Task: estimate the HSEsol result for Pb2Sn4Se5Te in P3m1.
Answer: calculated Eg (direct) 0.320 eV